HSE06 run on MgTiN2 (magnesium titanium nitride) in I4_1/amd, no. 141, lattice parameters set to MgTaN2 values finished: calculated band gap = 0.85 eV
HSE06 run on Y4GaN5 in Immm finished: calculated band gap = 1.63 eV
HSE06 run on AgInSnTe3Se in P1, no. 1 finished: calculated band gap = 1.39 eV
HSE06 run on LiCd2InSe2S2 in Fmm2 finished: calculated band gap = 2.29 eV